Calculated properties

- Sr4RuGaO8 (Cmmm), neutral native strontium interstitial (Sr_{i}), supercell size: 28 atoms: optB86b-vdW (remark: not the ground state) net spin moment of the cell 4 μB, largest spin moment on one atom 1.352 μB
- β-MgMoO4 (C2/m), Pb substituting for Mo (site 1 of 2), 1 in 4: r2SCAN net spin moment of the cell 2 μB, largest spin moment on one atom 0.742 μB, median energy of the optical transitions 7.354 eV